Computed values

Formula, Space group, Case, Method, Remark, "Common logarithm of the equilibrium pair formation constant at 100 °C (pairs over the product of unbound solutes, each normalised per host atom, at infinite dilution)", "Common logarithm of the equilibrium pair formation constant at 400 °C (pairs over the product of unbound solutes, each normalised per host atom, at infinite dilution)"
Mo, Im-3m, "Cu-Cl pair (Cu on Mo's site and Cl on Mo's site), 108-site supercell", RPBE on rescaled r²SCAN geometries, "not checked against measurements; only an order of magnitude, with no vibrational entropy", 4.9, 2.8